Simulation summary

| crystal | space group | system | functional | remark | electron affinity [eV] |
|---|---|---|---|---|---|
| (010) AlNbO4 surface | C2/c | 10.1 Å film | DFT (PBEsol) | - | 4.13 |
| (11-20) CuGeAsS surface | R3m | 9.6 Å film | DFT-LDA | - | 4.84 |
| RaCa2Sb2 | P-3m1 | (10-11) surface, 11.9 Å film | HSE06 hybrid DFT | - | 1.87 |
| lithium azide (LiN3) | C2/m | (010) facet, 11.5 Å film | HISS | - | 1.40 |
| (11-20) ordered Mg0.5Cd0.5S0.75Te0.25 surface | P3m1 | 8.4 Å film | vdW-DF2 | - | 4.21 |
| MgCuP | P63mc | (10-10) surface, 6.8 Å film | DFT (PBEsol) | - | 4.35 |
| (010) Bi3PS3 surface | P21/m | 8.1 Å film | r2SCAN meta-GGA | - | 4.25 |
| WMoS2Se2 | Pmc21 | sheet, 1 layer | rev-vdW-DF2 | - | 4.05 |
| MgPbSe2 | R3m | (11-20) surface, 12.0 Å film | DFT (PBEsol) | - | 3.25 |
| BiInTe3 | P21/m | sheet, 1 layer | rVV10 | - | 4.87 |
| (11-20) BaTlSb surface | P63mc | 9.7 Å film | DFT (PBEsol) | - | 2.74 |
| Tl2ZrBr6 | - | (001) surface slab, about 12 Å thick (on the ordered crystal's own axes) | DFT-LDA | - | 4.13 |
| (11-20) FrPbCO3F surface | P-6m2 | 13.5 Å film | r²SCAN+rVV10 | - | 1.84 |
| (100) scheelite-type CsTcO4 surface | I41/a | 9.0 Å film | HSE06 hybrid DFT | - | 3.70 |
| (11-20) ordered Cd0.8Hg0.2Se surface | R3m | 8.6 Å film | HSEsol | - | 4.31 |
| Na2TlPO4 | I-42m | (100) surface, 11.2 Å film | PBEsol+D3(BJ) | - | 2.97 |
| (010) Cs2BeO2 surface | C2/m | 11.7 Å film | DFT (PBEsol) | - | 1.05 |
| ordered In0.75Ga0.25Te0.25Se0.75 | Pm | 2D sheet, 1 layer | rev-vdW-DF2 | doubtful | 4.34 |
| Cu2ZrS3 | P21/m | 2D sheet, 1 layer | DFT-LDA | - | 4.90 |
| Pb2SnS3 | Pmmn | (010) surface, 12.4 Å film | HSEsol | - | 3.15 |
| (100) GaS surface | Pnnm | 10.4 Å film | DFT (PBEsol) | - | 4.39 |
| ordered W0.5Mo0.5S0.5Se1.5 | P21/m | 2D sheet, 2 layers | HSE06@PBE | - | 3.34 |
| (001) MoSi2O6 surface | C2/c | 7.3 Å film | r2SCAN meta-GGA | - | 5.91 |
| CsLaTe2 | R3m | (11-20) surface, 11.7 Å film | r2SCAN meta-GGA | - | 2.42 |